Simulation summary

Q: What does r²SCAN give for ZnSiO3 (Pnma)?
A: The effective mass of electrons is 0.32 m0.

Task: estimate the PBEsol result for Zn5Se3Te2 (Imm2, #44) (+2% [001] uniaxial strain, lateral dimensions fixed).
Answer: effective mass of electrons 0.08 m0

Task: estimate the LDA result for LiCuCl2 (R-3m, #166) (under 6 GPa pressure).
Answer: effective mass of electrons 0.38 m0

Task: estimate the GLLB-SC result for ScAlN2 (P3m1, #156) (-2.4% [11-20] uniaxial strain).
Answer: effective mass of electrons 0.34 m0